DFT results

Q: What does ωB97X give for Na2CuAg3Cl6 in C2?
A: The calculated minimum direct energy gap is 7.418 eV.

Task: estimate the DD-r²SCANH result for Cs3AgAuCl2Br3 in I4mm.
Answer: calculated Eg 4.4 eV

Task: estimate the LDA result for Cs2SnCl2I2 in I4/mmm (remark: doubtful).
Answer: average electronic part of the relative permittivity 4.953 and direction-averaged n(0) 2.225

Q: What does r2SCAN give for B2AsN in P-4m2 (at 2 GPa)?
A: The cell volume per atom is 9 Å³/atom.